PBE run on cubic BAs [F-43m] finished: mean electron mass = 0.30 m_e
revTPSS run on tetragonal GaAl2N3 (gallium aluminum nitride) [I4/mmm] finished: mean electron mass = 0.46 m_e
mBJ run on antifluorite Li2Te [Fm-3m], +2.4% uniaxial strain along [111], other dimensions held finished: mean electron mass = 0.40 m_e
TPSS run on orthorhombic B3PAsSb [Imm2] finished: mean electron mass = 0.33 m_e
PBEsol run on calcite LuBO3 [R-3c] finished: mean electron mass = 0.47 m_e
PBEsol run on tetragonal MgZn2O3 (magnesium zinc oxide) [I4/mmm], -2.25% uniaxial strain along [001], other dimensions held finished: mean electron mass = 0.24 m_e
PBEsol run on trigonal ZrSiC2 [P3m1] (remark: doubtful) finished: mean electron mass = 0.24 m_e
r²SCAN+rVV10 run on tetragonal ordered ZnSe0.5Te0.5 [P-4m2], +3% uniaxial strain along [001] finished: mean electron mass = 0.12 m_e
PBE run on pyrite FeS2 [Pa-3] finished: mean electron mass = 0.37 m_e
LAK run on chalcopyrite AgGaTe2 finished: mean electron mass = 0.09 m_e
PBE+D3(BJ) run on hexagonal H2CdO2, -1.6% biaxial strain in the (0001) plane finished: mean electron mass = 0.32 m_e
LDA run on tetragonal AlIn2P2As [I-4m2] finished: mean electron mass = 0.08 m_e
PW91 run on MgZnSSe [Pmm2] finished: mean electron mass = 0.17 m_e
PBEsol run on cubic InB3N4 [P-43m] finished: mean electron mass = 0.92 m_e
PBEsol run on tetragonal CO2 [I-42d] finished: mean electron mass = 1.04 m_e
RPBE+D3 run on trigonal CaZn2P2 (calcium zinc phosphide) [P-3m1], -3% uniaxial strain along [0001] finished: mean electron mass = 0.33 m_e
PBEsol+D3(BJ) run on trigonal GaAl2P2As [P3m1], +3% biaxial strain in the (0001) plane, other dimensions held finished: mean electron mass = 0.13 m_e
PBE+D4 run on wurtzite AlN finished: mean electron mass = 0.30 m_e
r²SCAN+D4 run on tetragonal CsAuBr3 (cesium gold bromide) [I4/mmm], on the lattice of CsAuI3 finished: mean electron mass = 0.43 m_e
PBEsol run on monoclinic Mg3SbAs [C2/m] finished: mean electron mass = 0.24 m_e
MS2 run on tetragonal ordered Cd0.5Zn0.5Te [P-4m2] finished: mean electron mass = 0.09 m_e
PBEsol run on zinc blende GaP, +1.5% biaxial strain in the (001) plane, other dimensions held (remark: doubtful: the k-points may have missed a band edge, or a crossing of bands) finished: mean electron mass = 0.33 m_e; vs experiment: GaP (F-43m): electron mass = 0.25 m_e (n-type, cyclotron mass, B along [100], pulsed-field cyclotron resonance)
LAK run on tetragonal YGaN2 (yttrium gallium nitride) [P-4m2], -0.75% biaxial strain in the (110) plane finished: mean electron mass = 0.24 m_e
GLLB-SC run on hexagonal CdSe finished: mean electron mass = 0.10 m_e; vs experiment: electron mass = 0.13 m_e (mean value)